Computed values

Q: What does SevenNet-0 (machine-learned potential) give for ordered W0.125Mo0.875N [Cm, #8] (under biaxial strain of +3% in the (010) plane)?
A: The V/N is 10.7 A^3/atom.

Q: What does DFT-r2SCAN give for Ba2PbSn3O9 [P4/mmm, #123] (at 7.5 gigapascals)?
A: The V/N is 13.4 A^3/atom.

Q: What does DFT-r2SCAN give for chromium antimonide [Pnma, #62] (at 10 gigapascals) (remark: doubtful: it includes the strain energy of another functional's geometry)?
A: The enthalpy with the P63/mmc phase taken as zero is 3.230 meV atom⁻¹.

Q: What does PW91 give for a 2D sheet of PtSSe?
A: The calculated band gap E_g is 1.55 eV.

Task: estimate the DFT-PBE result for InGaAsSb [R3m, #160] (fixed InAlAsSb cell).
Answer: average DOS within approximately ±0.2 eV of the Fermi level 0.104 states/eV per atom

Q: What does GW (G0W0@PBE) give for thallium chloride [Pm-3m, #221]?
A: The calculated smallest valence-to-conduction band gap at the same k-point is 3.211 eV.
In the lab, it shows a smallest direct gap of 3.42 eV.

Task: estimate the SevenNet-l3i5 (machine-learned potential) result for TaCoIr [Imma, #74].
Answer: polycrystalline shear modulus in the Voigt-Reuss-Hill approximation 87.70 GPa, VRH-averaged elastic modulus E 240.0 GPa, VRH Poisson's ratio 0.368, polycrystalline longitudinal sound velocity 5.021 km/s, transverse elastic wave velocity in the polycrystal 2.294 km/s and elastic Debye temperature θ_D 316.7 K

Q: What does DFT-r2SCAN give for lanthanum yttrium oxide [P3m1, #156]?
A: The V/N is 15.0 A^3/atom.